First-principles data

tetragonal Ag2GaBSe4 (space group I-4) was studied in r2SCAN-L (remark: doubtful), where its hole effective mass (harmonic mean over directions) equals 0.757 m₀.
Within MACE-MPA-0+D3(BJ) (machine-learned potential), Sb2SSe2 (space group C2/m) (remark: doubtful: it relaxed to a cell whose proportions differ from the given one's by over 8%) is found to have a volume per atom of 27.2 Å3/atom.
Within rVV10, monoclinic HfRuI4Br2 (space group C2/m) (remark: doubtful) is found to have a conduction-band effective mass of 0.81 m₀.
rhombohedral MgGeSe3 (space group R-3) was studied in SevenNet-0 (machine-learned potential), where its volume per atom equals 23.2 Å3/atom.